{"formula": "CrTa11", "sg": "Cmmm, no. 65", "xc": "r²SCAN", "maximum first-shell bond length around chromium [Å]": 2.797}